Simulation summary

the reaction AlHI* → AlI* + H* on Al-terminated Al3Ta(110)
functional: rev-vdW-DF2
remark: this method missed its lab check; the top lies below the separated reactants or products
Ea from the adsorbed reactant: 0.49 eV

La2BiO2 [I4/mmm], r2SCAN structure
functional: HSE06 + Boltzmann transport with a constant relaxation time
remark: the same calculation in r2SCAN missed its lab check on Hall coefficients for a constant mean free path; so anisotropic that a polycrystal's value can lie far from the mean; numerically unsure, as it hardly conducts in one direction
ordinary RH at 295 K (H ∥ a, low-field limit, negative if electron-like): 11.0 ×10⁻¹⁰ m³/C
weak-field ordinary Hall constant at 295 K for a c-axis field (positive if hole-like): 0.395 ×10⁻¹⁰ m³/C
ordinary RH at 295 K (low-field limit, directional average, negative if electron-like): 7.46 ×10⁻¹⁰ m³/C

amorphous Ga2O3, Ga atom (bonded to 5 O; 2.64 Å from the defect) at an O vacancy holding two H (charge +2; as one H on metal and a hydroxyl; the missing O was bonded to 4 Ga; nearest metals Ga at 1.8 Å, Ga at 2.1 Å, Ga at 2.2 Å, Ga at 2.4 Å and Ga at 3.3 Å)
functional: r2SCAN meta-GGA
remark: such values missed their lab check; a learned potential made the glass
⁷¹Ga quadrupole coupling constant (C_Q): -15.1 MHz
quadrupole asymmetry parameter η: 0.45

Si–O bond cleavage in Si(OSiH3)3-OH (SiO2 cluster model) by HF with HCl in aqueous solution, 3 further explicit waters, etchant at 1 mol/L, its parts already together, associative path
functional: r2SCAN-D4/SMD//B3LYP-D4
remark: this method missed its lab check
G(TS5, Si–O cleavage) − G(separated reactants) at 25 °C: 38.7 kJ mol⁻¹
Gibbs free energy change from the separated reactants to the product complex at 25 °C: 6.3 kJ mol⁻¹